zinc-blende BePo [F-43m]
functional: HSE06
E_f: -0.18 eV per atom

ZnInAsTe [I212121]
functional: r2SCAN
E_f: -0.44 eV per atom

defect chalcopyrite zinc indium telluride
functional: r2SCAN
E_f: -0.51 eV per atom

Rb₃Y(BO₃)₂ [Pnnm, orthorhombic]
functional: r²SCAN+rVV10
E_f: -2.70 eV per atom

calcite-type indium orthoborate
functional: HSE06
E_f: -2.14 eV per atom

Ti₃ZnO [Pm-3m, cubic]
functional: r2SCAN
E_f: -1.24 eV per atom

Zn₂InSbN₄ [Pmn2₁, orthorhombic]
functional: HSE06
E_f: 0.09 eV per atom

BaLaAlO4 [P212121]
functional: r2SCAN
E_f: -3.41 eV per atom